DFT results

When the Pa-Os compound Pa<sub>2</sub>Os (I4/mcm, tetragonal) is calculated with r²SCAN+rVV10, the K<sub>0</sub> is 153 GPa.